electron-attachment-induced cleavage of vapor-phase CH₂FI into neutral CHFI and the atomic hydrogen anion by CCSD(T)//ωB97X-D3(BJ) (remark: not checked against measurements) → thermochemical threshold Eth(0 K) 3.48 eV